Calculated properties

Crystal & System & Theory & Centre-to-ligand Se–H distance [Å] & R_Se–N [Å] & θ_H-Se-N [°] \\
\hline
gaseous SeH(NH2)⁺ & doublet, cation of: amidohydridoselenium & ωB97X-D3(BJ) & 1.472 & 1.751 & 95 \\